Computed values

Compound & Method & Remark & Result \\
\hline
dissociative electron attachment to gas-phase ZrCl$_2$Br yielding ZrClBr⁻ + Cl & B2GP-PLYP-D3(BJ)//ωB97X-D3(BJ) & not checked against measurements; a ground state's spin is unsure & thermochemical threshold at 0 K 3.77 eV \\
SiCl$_3$F* → SiCl$_3$* + F* on the Si-terminated (10$\bar{1}$1) surface of hexagonal MoSi$_2$ & harmonic transition-state theory on RPBE//rev-vdW-DF2 & - & log10(k$_{rev}$/s⁻¹) at 300 °C, per site at unit coverages 2.3; log10 of the reactive uptake coefficient per gas-surface collision at T = 300 °C -16.7 \\